First-principles data

## bare W(110), (cyclopentadienyl)tris(dimethylamido)hafnium adsorbed on a full inhibitor layer of thiophene (bound by thiophene → C4H4S*; 2.7 per nm²), 1.48 nm² cell
rev-vdW-DF2//r2SCAN+rVV10 results
remark: not checked against measurements
molecular adsorption energy (negative if bound): -0.87 eV

## amorphous SiO2 surface bearing 4.1 OH groups per nm², WCl5 adsorbed on a full inhibitor layer of bis(dimethylamino)dimethylsilane (bound by SiMe2(NMe2)2 + H* → SiC4H12N* + C2H7N; 2.1 per nm²), lateral cell area: 1.45 nm²
optB88-vdW//r2SCAN+rVV10 results
remark: not checked against measurements; one patch of a glass that a learned potential made; the slab has a lower form
molecular adsorption energy (negative if bound): -1.13 eV

## monoclinic ZrO2(-111), hydroxylated (4.5 bridging OH per nm²), dicarbonyl(methylcyclopentadienyl)(nitrosyl)molybdenum adsorbed, lateral cell area: 1.33 nm²
ωB97M-V//r2SCAN+rVV10 results
remark: not checked against measurements
molecular adsorption energy (negative if bound): -1.18 eV

## bare Mo(110), Mo(CO)6 adsorbed on a full inhibitor layer of acetylacetone (enol) (bound by Hacac → C5H7O2* + ½ H2; 3.3 per nm²), 1.54 nm² cell
rev-vdW-DF2//r2SCAN+rVV10 results
remark: not checked against measurements
molecular adsorption energy (negative if bound): -0.38 eV

## Ru (0001), bare, trimethylaluminium adsorbed on a full inhibitor layer of bis(dimethylamino)dimethylsilane (bound by SiMe2(NMe2)2 → SiC6H17N2* + ½ H2; 1.9 per nm²), lateral cell area: 1.57 nm²
r2SCAN+rVV10 results
remark: not checked against measurements
molecular adsorption energy (negative if bound): -1.13 eV

## Cu2O(100) with 5.6 bridging OH per nm² (a model of copper's native oxide), MoCl5 adsorbed on a full inhibitor layer of bis(dimethylamino)dimethylsilane (bound by SiMe2(NMe2)2 + H* → SiC4H12N* + C2H7N; 1.4 per nm²), 1.43 nm² cell
HSE06-D3(BJ)//r2SCAN+rVV10 results
remark: not checked against measurements; its electronic state is in doubt
molecular adsorption energy (negative if bound): -2.14 eV

## bare Cu(111), tetrakis(dimethylamido)hafnium adsorbed on a full inhibitor layer of 1-hexyne (bound by BuCCH → C6H9* + ½ H2; 6.1 per nm²), less one molecule per cell,, 1.48 nm² cell
rev-vdW-DF2//r2SCAN+rVV10 results
remark: not checked against measurements; the reference layer relaxed to a lower form
molecular adsorption energy (negative if bound): -0.71 eV

## amorphous TiO2 surface bearing 4.1 OH groups per nm², butanal adsorbed, lateral cell area: 1.46 nm²
optB88-vdW//r2SCAN+rVV10 results
remark: not checked against measurements; one patch of a glass that a learned potential made
molecular adsorption energy (negative if bound): -1.24 eV